Formula & System & Method & Remark & Result \\
\hline
amorphous SiO2 with 4.1 OH per nm² & band of the bend of OH bonded to Si (mixed with the motion of the slab's own bonds; the 3rd highest in wavenumber of 3 such; one mode per cell) at the reacting site before the step O-H* + SiMe2(NMe2)2 → O-SiMe(NMe2)2* + CH4, 1.5 nm² cell & PBEsol & not checked against measurements; one small patch, and a learned potential made the glass; less sure, as it couples to atoms that were held; rough, from few k-points & in-plane infrared intensity I$_x$ + I$_y$ per cell 360 km/mol \\
Ni(PF3) adsorbed on Ni-terminated δ-Ni2Si(100) (axes b < a < c) precovered with 15.3 Si per nm² & 1.05 nm² cell & rev-vdW-DF2 & this method missed its lab check on clean surfaces & formation energy relative to Ni(s), HF(g), PH$_3$(g) and H$_2$(g) -2.98 eV; adsorption energy relative to that on the clean surface (positive = destabilized) 0.00 eV \\
surface reaction HCOOH(ads) → HCO(ads) + OH(ads) on CH$_2$CHCH$_2$-covered Ir(211) (1.8 CH$_2$CHCH$_2$ per nm²) & lateral cell area: 1.09 nm² & optB88-vdW//rev-vdW-DF2 & the same calculation in rev-vdW-DF2 missed its lab check on clean surfaces' barriers & activation energy (E$_a$) relative to the adsorbed reactant state 0.46 eV; E$_{TS}$ − E(separately adsorbed products) 1.22 eV; TS energy shift, covered minus clean surface, gas-referenced 0.01 eV \\
monoclinic zirconia & Sc$_{Zr}$-Sc$_{Zr}$, charge 0, atom: O with 1 O at 1.48 Å and 2 Sc at 2.10 to 2.26 Å, 2.1 Å from the defect & PBEsol ΔSCF on r2SCAN geometries & such values missed their lab check & ΔE$_B$(O 1s) relative to the same site in the perfect lattice 2.13 eV; O 1s core-level shift with respect to the site-averaged pristine bulk value 1.90 eV \\